First-principles data

Formula	Space group	Functional	Remark	Formation energy per atom [eV per atom]
Ga7AlSb8	No. 156	TPSS	doubtful: it includes the strain energy of another functional's geometry	-0.12